| Formula | Symmetry | System | Method | Remark | Integrated p spin density inside the atomic PAW sphere [electrons] |
|---|---|---|---|---|---|
| monoclinic hafnium oxide | - | tantalum–yttrium complex (Ta_Hf–Y_Hf), charge -1, spin 1/2, about C1 symmetry, nucleus: O with 1 Hf at 2.00 Å, 1 Ta at 2.02 Å and 1 Y at 2.28 Å, 2.02 Å from the atom with the most spin | HSE06 hybrid DFT | - | 0.004 |
| θ-alumina | C2/m | nitrogen–nitrogen complex (N_O–N_O), charge -1, spin 1/2, on the O site with 3 Al at a mean 1.79 Å and the O site with 3 Al at a mean 1.79 Å, about C2h symmetry, nucleus: N with 3 Al at 1.78 to 1.85 Å, part of the defect and with the most spin, mean of 2 alike | HSE06 hybrid DFT | this charge is never the stable one | 0.317 |
| cubic Y2O3 | Ia-3 | Zr on Y's site next to a vacancy of O, charge 0, spin 1/2, on the Y site with 6 O at a mean 2.28 Å, about C1 symmetry, nucleus: O with 4 Y at 2.26 to 2.31 Å, 5.73 Å from the atom with the most spin | HSE06 hybrid DFT | - | 0.006 |
| ordered Hf₀.₅Zr₀.₅O₂ | Pc | nitrogen–yttrium complex (N_O–Y_Zr), polar orthorhombic phase, Hf and Zr in alternate (001) planes, charge +3, spin 1/2, on the O site with 1 Hf and 2 Zr at a mean 2.11 Å, about C1 symmetry, nucleus: N with 2 O at 1.33 to 1.35 Å, 2 Hf at 2.25 to 2.72 Å and 1 Y at 2.35 Å, part of the defect and with the most spin | HSE06 hybrid DFT | - | 0.397 |
| wurtzite GaN | P63mc | Fe on Ga's site next to P on N's site, charge +1, spin 2, about C3v symmetry, nucleus: N with 1 Fe at 1.91 Å and 3 Ga at 1.96 to 1.98 Å, 1.91 Å from the atom with the most spin, mean of 3 alike | HSE06 hybrid DFT | may be spin-contaminated | 0.074 |
| β-gallium oxide | - | lithium–tin complex (Li_Ga–Sn_Ga), charge 0, spin 1/2, on the Ga site with 6 O at a mean 2.00 Å and the Ga site with 6 O at a mean 2.00 Å, about C1 symmetry, nucleus: O with 2 Ga at 1.90 to 2.05 Å and 1 Li at 2.15 Å, with the most spin | HSE06 hybrid DFT | - | 0.707 |
| β-silicon nitride | - | iridium interstitial (Irᵢ), charge -2, spin 1/2, about C3h symmetry, nucleus: N with 3 Si at 1.73 to 1.79 Å, 2.57 Å from the atom with the most spin, mean of 3 alike | HSE06 hybrid DFT | this charge is never the stable one | 0.046 |
| hexagonal lanthanum oxide | P3̄m1 | cobalt dopant on a lanthanum site (Co_La), charge +2, spin 3, about Cs symmetry, nucleus: O with 1 Co at 1.84 Å and 3 La at 2.40 Å, 1.84 Å from the atom with the most spin | HSE06 hybrid DFT | a lower, rearranged state exists | 0.292 |